GGA-PBEsol run on Ca4In4Sb3As (R3m) finished: density = 4.960 g/cm³, mean distance to the nearest neighbour = 2.910 Å, lattice constant a = 8.646 Å, lattice constant c = 16.44 Å, mean distance from Sb to its 7 nearest neighbours = 3.114 Å, mean distance from As to its 7 nearest neighbours = 3.056 Å
MACE-MPA-0 (machine-learned potential) run on Ru2Co4PtGe2Si2 (P3m1) (remark: doubtful: the cell and its end members may not have kept one structure) finished: energy of mixing from Ru2Co5Ge2Si2 and Ru2Pt5Ge2Si2 in the P3m1 structure = -31.20 meV/atom
MACE-MPA-0 (machine-learned potential) run on ZnInAl3 (P-1) finished: shear modulus (Hill average) = 12.54 GPa, Young's modulus (Hill average) = 34.92 GPa, highest zone-centre vibration of the computed cell = 295.4 cm⁻¹, Poisson's ratio (Hill average) = 0.393, longitudinal speed of sound in a polycrystal = 3.912 km/s, transverse speed of sound in a polycrystal = 1.645 km/s
r²SCAN+SOC run on germanium telluride (GeTe), thin (10-10)-oriented layer, approximately 7 Å thick, with S on the outermost Te sites finished: calculated smallest direct gap = 0.300 eV
HSE06@PBE run on Ba3ZnP2S (P4/mmm), (110) surface, thickness t = 6.6 Å finished: calculated band gap = 1.50 eV
PET-OMat-S (machine-learned potential) run on NaBeAs (P63/mmc), (11-20) surface, 7.6 Å film finished: surface energy = 0.79 J/m²
PET-OMat-S (machine-learned potential) run on WMo3Si8 (C2/m), neutral Si vacancy (site 4 of 4), 36-atom cell, from the pure elements finished: defect formation energy = 2.11 eV
GGA-PBEsol run on HfNiSi, thin (110)-oriented layer, thickness: approx. 10 Å, indexing: ordered cell, substitution: V for outermost Hf finished: net moment = 0.13 μB per atom
GGA-PBE run on Ba2MnMoO6 (I4/mmm), neutral Ba vacancy, 30-atom cell (remark: doubtful) finished: largest spin moment on one atom = 4.127 μB
GGA-PBEsol run on orthorhombic nickel germanide (Pnma), (001) surface, thickness t = 11.5 Å finished: density of states within about 0.2 eV of the Fermi level = 0.471 states/eV per atom
DFT-LDA run on D022 ZrAl3 (I4/mmm), (100) surface, 7.9 Å film finished: density of states within about 0.2 eV of the Fermi level = 0.654 states/eV per atom
GGA-PBE run on Pb6S5Se (C2/m), (010) surface, 12.6 Å film finished: ionization potential = 4.31 eV
r²SCAN run on InGa2N3 (P3m1), Cd at the In position (site 1 of 2), 1 in every 6 substituted (remark: doubtful: it includes the strain energy of another functional's geometry) finished: substitution energy = 2.25 eV
DFT-LDA run on GaInSb2 (P3m1), (11-20) surface, 8.8 Å film finished: calculated smallest direct gap = 1.149 eV [experiment: bulk Ga0.5In0.5Sb (alloy, F-43m): band gap = 0.34 eV]
MACE-MPA-0 (machine-learned potential) run on PdNi3Si4 (Pm) finished: shear modulus (Hill average) = 69.70 GPa, Young's modulus (Hill average) = 182.4 GPa
GFN1-xTB (tight binding) run on TaNbW12 (Cmmm) finished: shear modulus (Hill average) = 143.1 GPa, Young's modulus (Hill average) = 370.3 GPa, highest zone-centre vibration of the computed cell = 259.7 cm⁻¹, energy of mixing from TaW6 and NbW6 in the I4/mmm structure = -44.39 meV/atom